First-principles data

Crystal	Symmetry	Case	Method	Remark	Result
Zr5Pt2In4	Pnma, No. 62	(001) surface	r2SCAN	-	surface energy 1.6 J/m²
GaTaF6	P1, No. 1	-	r2SCAN	-	magnetic moment 0.0 μB per atom
Zn11SnTe8Se4	P1, No. 1	-	DD-r2SCANH with spin-orbit coupling	-	excess of the least direct gap over the band gap by DD-r2SCANH 0.53 eV
Y2HfS5	Pnma, No. 62	-	r2SCAN	-	bulk modulus 92 GPa
Ge7OsSi8S32	P-4, No. 81	-	r2SCANh	-	formation energy -0.5 eV per atom
NaV2O5	P2_1/m, No. 11	-	PBEsol	-	bulk modulus 38 GPa
La6GeTe7	R3, No. 146	-	r2SCAN+rVV10	-	formation energy -1.8 eV per atom
TmV17B36	P6/mmm, No. 191	-	r2SCAN	-	formation energy -0.7 eV per atom
IrInSn	F-43m, No. 216	(110) surface	r2SCAN	-	surface energy 1.1 J/m²
TbGeSe3	P2_1/c, No. 14	(010) surface	r2SCAN+D4	-	surface energy 0.5 J/m²
PbLu15W7TcO48	P1, No. 1	-	r2SCANh	-	formation energy -3.1 eV per atom
Ca3SiO4(O2)	C2/c, No. 15	(211) surface	r2SCAN+rVV10	about 0.4 eV less on a face of like energy	semilocal ionisation energy 4.76 eV; semilocal electron affinity 0.16 eV